Simulation summary

Task: estimate the r2SCAN+rVV10 result for palladium(III) chloride (PdCl3) (Immm, #71).
Answer: density ρ 4.10 g/cc, energy above the convex hull of competing phases 39 meV/atom and cohesion energy 2.72 eV per atom

Task: estimate the r²SCAN result for PdHg (P63/mmc, #194).
Answer: formation energy from the elements -0.05 eV per atom
Experiment gives PdHg (P4/mmm) a formation enthalpy of -11.3 kcal/mol.

Task: estimate the HSEsol result for NaAs (P212121, #19).
Answer: calculated E_gap 1.14 eV

Task: estimate the AFQMC on cohesion (against r2SCAN) result for lithium beryllium silicate (Li2BeSiO4) (I-4, #82).
Answer: AFQMC correction to E_coh 0.01 eV per atom

Task: estimate the r2SCAN+rVV10 result for metavanadic acid (VO2(OH)) (Pnma, #62).
Answer: volume per atom 10.8 Å³/atom

Q: What does HSE give for Cs2SbICl6 (Fm-3m, #225)?
A: The calculated E_g^dir is 0.92 eV.

Task: estimate the r²SCAN result for LiNi2FeO4 (I4/mmm, #139).
Answer: maximum on-site magnetic moment 3.84 Bohr magnetons, saturation magnetization 0.00 T and E(lowest non-FM order) − E(FM) -182 meV per magnetic atom

Q: What does a study of an altermagnet's splitting in HSE06 (with r2SCAN+U's k-mesh correction) give for Mn2O(SO4) (I41/amd, #141) (remark: from a coarse k-mesh)?
A: The mean AM spin splitting at the HSE06 level is 0.062 eV.

Task: estimate the r²SCAN result for CaNiSi (Pnma, #62).
Answer: volume per atom 16.9 Å³/atom

Task: estimate the r²SCAN result for CuFeO(PO4) (Pnma, #62).
Answer: formation energy from the elements -1.80 eV per atom

Q: What does r²SCAN give for CsKMn3S4 (C2/m)?
A: The density ρ is 3.41 g/cc, the energy above the convex hull of competing phases is 9 meV/atom and the cohesion energy is 3.87 eV per atom.

Task: estimate the HSE result for Ge(TeO3)2 (P21/c, #14).
Answer: calculated E_g^dir 5.55 eV, density ρ 5.05 g/cc and energy above the convex hull of competing phases -17 meV/atom